Q: What does r2SCAN+U give for CoFeF6 (P21/c)?
A: The D_calc is 3.83 g cm⁻³ and the energy above the convex hull of competing phases is 0 meV atom⁻¹.

Q: What does r2SCAN give for Nb2CN (R-3m)?
A: The D_calc is 7.94 g cm⁻³, the energy above the convex hull of competing phases is 58 meV atom⁻¹, the cohesive energy of the solid is 7.25 eV/atom and the DOS at EF is 0.29 per eV per atom.

Q: What does r2SCAN give for CaAuPb (Pnma)?
A: The D_calc is 9.71 g cm⁻³, the energy above the convex hull of competing phases is -20 meV atom⁻¹, the cohesive energy of the solid is 3.44 eV/atom and the DOS at EF is 0.32 per eV per atom.

Q: What does r2SCAN+rVV10 give for Cr2CCl2 (P-3m1)?
A: The D_calc is 4.23 g cm⁻³ and the cohesive energy of the solid is 4.44 eV/atom.

Task: estimate the r2SCAN result for Na2NbAsO6 (Imma).
Answer: D_calc 4.12 g cm⁻³, energy above the convex hull of competing phases 124 meV atom⁻¹ and cohesive energy of the solid 4.94 eV/atom

Q: What does r2SCAN+rVV10 give for Ba3SnN (Pm-3m)?
A: The D_calc is 5.44 g cm⁻³, the energy above the convex hull of competing phases is 66 meV atom⁻¹, the cohesive energy of the solid is 3.71 eV/atom and the DOS at EF is 1.19 per eV per atom.

Task: estimate the PBE result for Cs2TeO3 (P-3m1).
Answer: D_calc 4.31 g cm⁻³, energy above the convex hull of competing phases 5 meV atom⁻¹ and cohesive energy of the solid 3.67 eV/atom

Q: What does r2SCAN+U give for CaFeF6 (P42/mcm)?
A: The D_calc is 3.59 g cm⁻³ and the energy above the convex hull of competing phases is 28 meV atom⁻¹.

Q: What does r2SCAN+rVV10 give for FeCrF6 (R-3)?
A: The D_calc is 3.99 g cm⁻³, the energy above the convex hull of competing phases is 1 meV atom⁻¹ and the cohesive energy of the solid is 4.63 eV/atom.

Task: estimate the r2SCAN+rVV10 result for Li2CoBr2Cl2 (Imma).
Answer: D_calc 3.43 g cm⁻³, energy above the convex hull of competing phases 31 meV atom⁻¹ and cohesive energy of the solid 3.43 eV/atom

Q: What does r2SCAN give for Ac4N2S3 (C2/m)?
A: The D_calc is 6.74 g cm⁻³, the energy above the convex hull of competing phases is 14 meV atom⁻¹ and the cohesive energy of the solid is 5.71 eV/atom.

Q: What does r2SCAN+rVV10 give for LaVI6 (R3)?
A: The D_calc is 4.88 g cm⁻³, the energy above the convex hull of competing phases is 67 meV atom⁻¹ and the cohesive energy of the solid is 3.40 eV/atom.